Simulation summary

crystal  symmetry  case  experimental value  functional  remark  E_vac − E_CBM [eV]
CdTe  No. 61  (010)-oriented surface, d_slab = 18.4 Å  CdTe (zinc blende, F-43m): electron affinity = 4.28 eV (300 K)  rVV10  -  4.3
PbSnSSe  No. 160  (11-20)-oriented surface, d_slab = 4.2 Å  -  HSE06 hybrid DFT  doubtful: the cells may differ in a second way, such as a distortion that only some of them made, so their differences needn't come from the stated change  3.1
SnP2O6F2  No. 147  free-standing 2D crystal, 1 ML  -  r2SCAN meta-GGA  -  3.3
HgZn4STe4  Imm2  (100) surface, 8.5 Å film  -  SOGGA  -  3.8
B2NP  No. 26  (110)-oriented surface, d_slab = 12.5 Å  -  DFT (PBEsol)  -  4.3
Mg2Pb3S4Se  No. 166  (11-20)-oriented surface, d_slab = 8.0 Å  -  r2SCAN meta-GGA  doubtful: the cells may differ in a second way, such as a distortion that only some of them made, so their differences needn't come from the stated change  3.2
Bi2Sb2SeSTe4  -  sheet  -  r2SCAN meta-GGA  -  4.4
NiAsO4  No. 109  (110)-oriented surface, d_slab = 13.2 Å  -  r2SCAN meta-GGA  -  7.4
WSi2C3  No. 119  (100)-oriented surface, d_slab = 4.7 Å  -  r2SCAN meta-GGA  -  5.1
AgC4N3  No. 46  free-standing 2D crystal, 1 ML  -  HISS  -  1.6
GaAl3P3As  No. 156  (11-20)-oriented surface, d_slab = 9.7 Å  -  DFT (PBEsol)  -  4.0
NiO2  No. 186  free-standing 2D crystal, 3-layer-thick film  -  r2SCAN+D3(BJ)  -  7.1
Ag2PdO2  No. 12  (110)-oriented surface, d_slab = 5.6 Å  -  r2SCAN+rVV10  -  5.2
Tl2O2ClBr  No. 25  free-standing 2D crystal, 1 ML  -  LAK  doubtful  6.3
CdZn4O5  No. 82  (100)-oriented surface, d_slab = 7.3 Å  -  DFT (PBEsol)  -  5.1
TiSnS4  P21/c  (001) surface, 12.2 Å film  -  HISS  -  5.3
ZnAlPS  -  (11-20)-oriented film, approximately 13 Å thick, indexed in the ordered unit cell, with N on the outermost P sites  -  optB86b-vdW  -  3.8
MgZnO2  No. 26  (010)-oriented surface, d_slab = 5.6 Å  -  r2SCAN meta-GGA  -  3.0
Rb2NaRhBr6  -  (10-10) film, about 13 Å thick (on the ordered crystal's own axes), with Tl for the outermost Rb  -  DFT-LDA  -  4.6
BaSrSi  No. 216  (110)-oriented surface, d_slab = 10.9 Å  -  HSE06 hybrid DFT  -  2.3
HfSn2S3Se3  -  point defect Pb_Sn (next to 4 S and 2 Se) in a sheet, 10% Pb-doped  -  DFT-LDA  -  6.0
MgHgS2  No. 8  (010)-oriented surface, d_slab = 8.2 Å  -  SCAN+rVV10  -  4.2
AlSe  No. 186  free-standing 2D crystal, 4-layer-thick film  -  DFT-LDA  -  4.3
SrHN  No. 63  (001)-oriented surface, d_slab = 13.6 Å  -  TM  -  1.4
Tl2ReCl2Br4  No. 12  (001)-oriented surface, d_slab = 17.7 Å  -  DFT (PBEsol)  not the ground state  5.0
MgBi2O6  No. 136  (001)-oriented surface, d_slab = 4.9 Å  -  PBEsol+D3(BJ)  -  6.4
MgSn2Sb2  No. 36  (110)-oriented surface, d_slab = 9.1 Å  -  r2SCAN meta-GGA  -  4.0
tetragonal Na3SbS4  P-421c  (100) surface, 10.6 Å film  -  DFT (PBEsol)  -  4.1
BaGaSnH  No. 156  (11-20)-oriented surface, d_slab = 11.3 Å  -  r2SCAN+SOC  -  3.3
LiBr  -  (11-20) film, about 8 Å thick, with Cl for the outermost Br  -  DFT (PBEsol)  -  1.9
Pb2SSe  I41/amd  (110) surface, 8.5 Å film  -  DFT (PBEsol)  -  3.5
CdO  No. 194  (10-11)-oriented surface, d_slab = 8.2 Å  -  r2SCAN+D4+SOC  -  5.3